GGA-PBEsol run on Al3Y (space group P63/mmc), jump of one host Al atom into a neighboring Al vacancy, 2.78 Å jump with fractional vector 0.14, -0.14, 0.5 (remark: not checked against measurements) finished: forward hop barrier = 0.83 eV